DFT results

r²SCAN + T-matrix predicts that the Re_C defect in 3C-silicon carbide (F-43m, #216) (charge state +1, 2 unpaired electrons, off-center Re) (remark: not checked against measurements; the defect's scattering is probably a little low; a charged defect's resonance can depend on the cell's size; leaves out scattering by the defect's spin or reorientation) has a lowest resonant phonon-scattering frequency (sharp or broad, from the scattering phase shifts) of 3.4 THz.

PBEsol (partly with r²SCAN force constants) + T-matrix predicts that In on Mg's site in MgO (Fm-3m) (charge +1) (remark: not checked against measurements; the defect's scattering is probably a little low; a charged defect's resonance can depend on the cell's size) has a lowest resonant phonon-scattering frequency (sharp or broad, from the scattering phase shifts) of 4.9 THz.

PBEsol (partly with r²SCAN force constants) + T-matrix gives the As vacancy in zincblende aluminum arsenide (F-43m, #216) (charge state +3) (remark: not checked against measurements; the defect's scattering is probably a little low; a charged defect's resonance can depend on the cell's size; a lower structure may have been missed; this charge state may not be the stable one) a lowest resonant phonon-scattering frequency (sharp or broad, from the scattering phase shifts) of 4.4 THz.

HSE06 (partly with r²SCAN force constants) + T-matrix predicts that the Nb_Al defect in sapphire (aluminum oxide) (charge state +2) (remark: not checked against measurements; the defect's scattering is probably a little low; a charged defect's resonance can depend on the cell's size) has a lowest resonant phonon-scattering frequency (sharp or broad, from the scattering phase shifts) of 4.5 THz.

r²SCAN + T-matrix predicts that the Ga_Sn defect in rutile stannic oxide (charge state -1) (remark: not checked against measurements; the defect's scattering is probably a little low; a charged defect's resonance can depend on the cell's size) has a lowest resonant phonon-scattering frequency (sharp or broad, from the scattering phase shifts) of 4.2 THz.

HSE06 (partly with r²SCAN force constants) + T-matrix gives the Mn_Ge defect in zincblende Ge0.5Si0.5 (F-43m, #216) (ordered host lattice, charge-neutral defect, N↑ − N↓ = 3) (remark: not checked against measurements; leaves out scattering by the defect's spin or reorientation; rough, as its electronic state depends on the k-points; the real, disordered material conducts heat much less well) a lowest resonant phonon-scattering frequency (sharp or broad, from the scattering phase shifts) of 1.9 THz.

r²SCAN + T-matrix gives the Cl_N defect in wurtzite aluminum nitride (P6_3mc, #186) (charge state +2) (remark: not checked against measurements; the defect's scattering is probably a little low; a charged defect's resonance can depend on the cell's size) a lowest resonant phonon-scattering frequency (sharp or broad, from the scattering phase shifts) of 5.0 THz.

PBEsol (partly with r²SCAN force constants) + T-matrix predicts that Se on O's site in bixbyite In2O3 (Ia-3) (charge +4, Se relaxed off the site, like an interstitial beside a vacancy) (remark: not checked against measurements; the defect's scattering is probably a little low; a charged defect's resonance can depend on the cell's size) has a lowest resonant phonon-scattering frequency (sharp or broad, from the scattering phase shifts) of 1.6 THz.

HSE06 (partly with r²SCAN force constants) + T-matrix gives interstitial Mg in zinc-blende BP (F-43m) (charge +2) (remark: not checked against measurements; from a small supercell, whose images affect the defect strongly) a lowest resonant phonon-scattering frequency (sharp or broad, from the scattering phase shifts) of 11 THz.

r²SCAN + T-matrix predicts that the Ca_Zn defect in wurtzite zinc(II) oxide (uncharged) (remark: not checked against measurements) has a lowest resonant phonon-scattering frequency (sharp or broad, from the scattering phase shifts) of 2.4 THz.

PBEsol (partly with r²SCAN force constants) + T-matrix gives the In_B defect in boron nitride (F-43m, #216) (uncharged) (remark: not checked against measurements; from a small supercell, whose images affect the defect strongly) a lowest resonant phonon-scattering frequency (sharp or broad, from the scattering phase shifts) of 5.2 THz.

HSE06 (partly with r²SCAN force constants) + T-matrix predicts that the P_N defect in β-silicon nitride (N(6h), q = +1, 1 unpaired electron(s)) (remark: not checked against measurements; the defect's scattering is probably a little low; a charged defect's resonance can depend on the cell's size; leaves out scattering by the defect's spin or reorientation; this method makes the pure crystal's conductivity far too high) has a lowest resonant phonon-scattering frequency (sharp or broad, from the scattering phase shifts) of 3.0 THz.

r²SCAN + T-matrix gives the Se_Si defect in diamond cubic silicon (Fd-3m, #227) (uncharged) (remark: not checked against measurements; rough, as its electronic state depends on the k-points; sensitive to a small gap between the defect's levels) a lowest resonant phonon-scattering frequency (sharp or broad, from the scattering phase shifts) of 3.0 THz.

HSE06 (partly with r²SCAN force constants) + T-matrix predicts that the Mo_i defect in zincblende gallium(III) arsenide (F-43m, #216) (uncharged) (remark: not checked against measurements; from a small supercell, whose images affect the defect strongly) has a lowest resonant phonon-scattering frequency (sharp or broad, from the scattering phase shifts) of 3.7 THz.

PBEsol (partly with r²SCAN force constants) + T-matrix gives the Y_Al defect in zincblende aluminium phosphide (F-43m, #216) (uncharged) (remark: not checked against measurements; from a small supercell, whose images affect the defect strongly) a lowest resonant phonon-scattering frequency (sharp or broad, from the scattering phase shifts) of 1.8 THz.

HSE06 (partly with r²SCAN force constants) + T-matrix gives the Cu_i defect in zincblende boron arsenide (charge state +1) (remark: not checked against measurements) a lowest resonant phonon-scattering frequency (sharp or broad, from the scattering phase shifts) of 3.5 THz.

HSE06 (partly with r²SCAN force constants) + T-matrix gives Ni on C's site in C (Fd-3m) (charge +1, 1 unpaired electron) (remark: not checked against measurements; leaves out scattering by the defect's spin or reorientation; rough, as its spin state depends on the k-points; rough, as a distortion around the defect is nearly unstable) a lowest resonant phonon-scattering frequency (sharp or broad, from the scattering phase shifts) of 2.4 THz.

r²SCAN + T-matrix gives Mn on Ge's site in diamond-cubic Ge (Fd-3m) (neutral, 3 unpaired electrons) (remark: not checked against measurements; leaves out scattering by the defect's spin or reorientation) a lowest resonant phonon-scattering frequency (sharp or broad, from the scattering phase shifts) of 1.7 THz.

PBEsol (partly with r²SCAN force constants) + T-matrix predicts that the Cl_O defect in bromellite (beryllia) (charge state +1) (remark: not checked against measurements; the defect's scattering is probably a little low; a charged defect's resonance can depend on the cell's size) has a lowest resonant phonon-scattering frequency (sharp or broad, from the scattering phase shifts) of 7.5 THz.

r²SCAN + T-matrix predicts that the Al_i defect in wurtzite gallium(III) nitride (P6_3mc, #186) (charge state +1) (remark: not checked against measurements; the defect's scattering is probably a little low; a charged defect's resonance can depend on the cell's size) has a lowest resonant phonon-scattering frequency (sharp or broad, from the scattering phase shifts) of 1.9 THz.

PBEsol (partly with r²SCAN force constants) + T-matrix predicts that the H_P defect in zincblende gallium(III) phosphide (F-43m, #216) (defect charge +2, H relaxes away from the ideal site) (remark: not checked against measurements; the defect's scattering is probably a little low; a charged defect's resonance can depend on the cell's size; rough, as an atom is too loosely held to be harmonic) has a lowest resonant phonon-scattering frequency (sharp or broad, from the scattering phase shifts) of 1.7 THz.

r²SCAN + T-matrix gives the B_Hf defect in monoclinic hafnia (q = +3, B displaced from the lattice site on relaxation, similar to a vacancy–interstitial complex) (remark: not checked against measurements; the defect's scattering is probably a little low; a charged defect's resonance can depend on the cell's size; the host's anharmonic force constants fit less well than usual) a lowest resonant phonon-scattering frequency (sharp or broad, from the scattering phase shifts) of 2.9 THz.

PBEsol (partly with r²SCAN force constants) + T-matrix predicts that the O vacancy in monoclinic gallium(III) oxide (3-coordinated O site (two tetrahedral Ga neighbors), q = 0) (remark: not checked against measurements; a lower structure may have been missed; this charge state may not be the stable one) has a lowest resonant phonon-scattering frequency (sharp or broad, from the scattering phase shifts) of 3.2 THz.